{"compound": "Rb2NiFeS4", "space_group": "Fddd", "method": "r²SCAN+rVV10", "theoretical least direct gap [eV]": 0.32}
{"compound": "LiTlNpSe3", "space_group": "Cmcm, orthorhombic", "method": "r²SCAN+rVV10", "theoretical least direct gap [eV]": 0.74}